Calculated properties

| Formula | Symmetry | Case | Method | Remark | Result | measured |
|---|---|---|---|---|---|---|
| Hf₂KLaO₆ | Amm2 | at 2 GPa | SevenNet-l3i5 (machine-learned potential) | - | average volume per atom 13.9 A^3/atom | - |
| ordered CuCl₀.₅I₀.₅ | Amm2 | - | rev-vdW-DF2 | - | E_f -0.19 eV per atom | - |
| AuCuNi₄Sn₂ | R3̄m | -3.6% biaxial strain in the (10-10) plane | BLYP | - | density of states within about 0.2 eV of the Fermi energy 0.668 states/eV per atom; elastic strain energy 8.352 meV per atom; average in-plane normal stress (+ tensile, − compressive) -2.798 GPa | - |
| Cu | - | - | GGA-PBEsol | - | density of states within about 0.2 eV of the Fermi energy 0.308 states/eV per atom; mean magnitude of the group velocity on the Fermi surface 10.72 10⁵ m/s; aggregate Young's modulus Y (VRH) 168.0 GPa; C11 215.8 GPa; C12 155.3 GPa; C44 101.6 GPa | Young's modulus 120 GPa (fcc), C11 168.4 GPa (fcc), C12 121 GPa (single crystal, 300 K), C44 75.4 GPa (fcc) |
| hcp Rh | - | - | GGA-PBE | without LO-TO splitting | highest Γ-point phonon frequency 244 1/cm | - |
| MgO₂Sn | Imma | Imm2 order | PET-MAD-S 1.6 (machine-learned potential) | - | E − E(Imma ordering) -1.214 meV per atom | - |
| SnSi4C5 | R3m | - | GGA-PBEsol | without LO-TO splitting | highest Γ-point phonon frequency 920 1/cm | - |
| LuBiAl2O6 | P4/mmm | at 10 GPa | GGA-PBE | - | average volume per atom 10.0 A^3/atom | - |